Simulation summary

Crystal  Space group  Case  Theory  Remark  Result
IrAl  Pm3̄m  Ni-on-Ir substitution  RPBE + defect scattering theory  not checked against measurements; may not be converged with the cell's size; spin-orbit coupling would change it; it's magnetic in only some functionals  residual resistivity per atomic percent in the dilute limit 8.87 μΩ cm per at.%
CoSi₂  Fm3̄m  Cl interstitial  LAK + defect scattering theory  not checked against measurements; a host atom left its site as it relaxed; may depend on the cell's size  residual resistivity per atomic percent in the dilute limit 20.3 μΩ cm per at.%
RuAl  Pm3̄m  Mg-on-Al substitution  LAK + defect scattering theory  not checked against measurements  residual resistivity per atomic percent in the dilute limit 0.419 μΩ cm per at.%
AuAl  P2₁/m  Al antisite on the Au site, Au site at Wyckoff position 2e, nearest neighbor is Al at 2.59 Å, cell angle β = 92°  RPBE + defect scattering theory  not checked against measurements  direction-averaged residual resistivity per atomic percent in the dilute limit 6.33 μΩ cm per at.%
LaSi2  I41/amd  interstitial O  PBEsol + defect scattering theory  not checked against measurements  direction-averaged residual resistivity per atomic percent in the dilute limit 13.1 μΩ cm per at.%
NiSi  Pnma  In-on-Ni substitution  LAK + defect scattering theory  not checked against measurements; may not be converged with the cell's size  direction-averaged residual resistivity per atomic percent in the dilute limit 10.3 μΩ cm per at.%
Ta  Im3̄m  substitutional Be  PBEsol + defect scattering theory  -  residual resistivity per atomic percent in the dilute limit 4.83 μΩ cm per at.%
ZrSi₂  Cmcm  off-center Cl on Zr's site  LAK + defect scattering theory  not checked against measurements; may not be converged with the cell's size  direction-averaged residual resistivity per atomic percent in the dilute limit 93.5 μΩ cm per at.%
Hf₂Si  I4/mcm  N interstitial  r2SCAN + defect scattering theory  not checked against measurements  direction-averaged residual resistivity per atomic percent in the dilute limit 64.2 μΩ cm per at.%; dρ_0,a/dc (c → 0) 82.9 μΩ cm per at.%; dilute-limit defect resistivity per at.% for current along c 27.0 μΩ cm per at.%
TaSi₂  P6₂22  off-center P on Ta's site  r2SCAN + defect scattering theory  not checked against measurements  direction-averaged residual resistivity per atomic percent in the dilute limit 57.2 μΩ cm per at.%; dρ_0,a/dc (c → 0) 73.0 μΩ cm per at.%; dilute-limit defect resistivity per at.% for current along c 25.4 μΩ cm per at.%
Mo  Im3̄m  F interstitial  LAK + defect scattering theory  -  residual resistivity per atomic percent in the dilute limit 9.14 μΩ cm per at.%
Mo₃Si  Pm3̄n  B-on-Si substitution  r2SCAN + defect scattering theory  not checked against measurements  residual resistivity per atomic percent in the dilute limit 1.35 μΩ cm per at.%